an O dangling bond (backed by two Al) near the interface of amorphous Al2O3 on monolayer MoS2, 1.3 Å into the amorphous Al2O3 from interface 1 | TASK (remark: one site in one model; a metastable level in HSE06; the defect moves or rebonds away from this site; includes a wider rearrangement of the stack; its depth differs with its charge; the same calculation in HSE06 missed its lab check) | E_t − E_V (+1/0, ML MoS2) 0.57 eV
H-decorated V_O near the interface between amorphous SiO2 and monolayer MoS2, 1.8 Å into the amorphous SiO2 from interface 1 | r2SCAN+rVV10 (remark: one site in one model; a metastable level in HSE06; the passivant doesn't stay bonded at the defect; includes a wider rearrangement of the stack; an unsure charge correction; the same calculation in HSE06 missed its lab check) | E_t − E_V (+3/+2, ML MoS2) 0.56 eV
H interstitial near the amorphous HfO2/monolayer MoS2 interface, 0.5 Å into the amorphous HfO2 from interface 2, bonded to 1 O at charge +1, bonded to 1 S at charge -1 | HISS (remark: one site in one model; one charge is only metastable; the same calculation in HSE06 missed its lab check) | E_t − E_V (+1/-1, ML MoS2) 3.11 eV